{"compound": "amorphous Ga-Zn mixed oxide with a molar Ga-to-Zn ratio of 1:2", "system": "24 Ga atoms, no defects, quench #3", "method": "r2SCAN", "remark": "not checked against measurements; a learned potential made the glass", "average initial-state chemical shift in Ga 1s binding energy for the 23 sites that are 4-fold coordinated by oxygen, referenced to the mean over all gallium sites [eV]": 0.00}